unsupported (010) nanosheet comprising 6 cationic layers of orthorhombic Pca21-HfO$_{2}$, polar axis c, 2×1 cell, bare, doped with 1 La for Hf and 1 interstitial H per 53 Å² cell, dopants in the second cation layer at the face with the higher vacuum level before doping by r2SCAN+rVV10 (remark: this method missed its lab check) → La segregation energy with respect to the middle of the slab (negative values favour segregation) -0.600 eV per La
a free-standing (001) film of 6 cation layers cut from monoclinic (P21/c) ZrO2, 2×1 cell, bare, doped with 1 La for Zr and 1 interstitial H per 54 Å² cell, dopants in the second cation layer by r2SCAN on r2SCAN+rVV10 geometries (remark: the same calculation in r2SCAN+rVV10 missed its lab check) → La segregation energy with respect to the middle of the slab (negative values favour segregation) -0.929 eV per La
unsupported (111) nanosheet comprising 6 cationic layers of orthorhombic Pca21-Hf$_{0.5}$Zr$_{0.5}$O$_{2}$, polar axis c, Hf and Zr in alternate planes, with 1 × (OH⁻ added on the positive face and H⁺ added on the negative face), doped with 1 La for Hf and 1 interstitial H per 45 Å² cell, dopants in the outermost cation layer at the polarization's negative face by PBEsol on r2SCAN+rVV10 geometries (remark: the same calculation in r2SCAN+rVV10 missed its lab check) → La segregation energy with respect to the middle of the slab (negative values favour segregation) -2.073 eV per La